Simulation summary

Task: estimate the HSE06-D3(BJ)//r²SCAN+rVV10 result for the etch step (*Si)Si(OH)3 + HF(g) → *SiH + SiF(OH)3(g) (HF breaking the last Si-Si back bond) on Si(111):H (1 H per top Si) (periodic slab with a lateral area of 1.15 nm²) (remark: its k-points omit Γ, so the gap may be too wide).
Answer: bottom of the slab's unoccupied states relative to vacuum at the end of the step, with any evolved gas removed -3.42 eV

Q: What does HSE06-D3(BJ)//r²SCAN+rVV10 give for the etch step (*O)3Si(SH) + HF(g) → (*O)3SiF + H2S(g) (HF replacing SH) on OH-terminated SiO2(101) (α-cristobalite, single silanols, 4.9 OH nm⁻²) (periodic slab with a lateral area of 1.63 nm²)?
A: The bottom of the slab's unoccupied states relative to vacuum at the end of the step, with any evolved gas removed is -1.47 eV.